Computed values

AgCl (R3m), (11-20) surface, 8.4 Å film
functional: PBEsol
remark: doubtful: the cells may differ in a second way, such as a distortion that only some of them made, so their differences needn't come from the stated change
specific surface energy: 0.07 J/m^2

MgRuNiAl (F-43m), (110) surface plane, 4.2 Å thick film
functional: HSE06
remark: doubtful: it includes the strain energy of another functional's geometry
specific surface energy: 1.83 J/m^2